According to G0W0@ωB97X-D3(BJ)//ωB97X-D3(BJ), gaseous WO2S (name: dioxosulfidotungsten) (remark: not checked against measurements) has a binding energy of occupied level 7 (counted from the highest, with levels of like energy grouped) of 13.8 eV, a binding energy of occupied level 8 (counted from the highest, with levels of like energy grouped) of 14.2 eV, a binding energy of occupied level 9 (counted from the highest, with levels of like energy grouped) of 14.5 eV, a binding energy of occupied level 10 (counted from the highest, with levels of like energy grouped) of 20.9 eV and a binding energy of occupied level 11 (counted from the highest, with levels of like energy grouped) of 28.5 eV.

At the ωB97M-V/SMD//B3LYP-D4 with no outer waters level, the aqueous conversion of [Hf(C2O4)2(OH)2(H2O)]²⁻ (pentagonal bipyramidal, singlet, ligand bound by 4 carboxyl O) to [Hf(C2O4)2(OH)2]²⁻ (octahedral, singlet, ligand bound by 4 carboxyl O) (balanced by liquid water; ligand, in any protonation state: oxalate) (remark: not checked against measurements) shows a standard Gibbs energy change at 25 °C of -1.8 kJ/mol.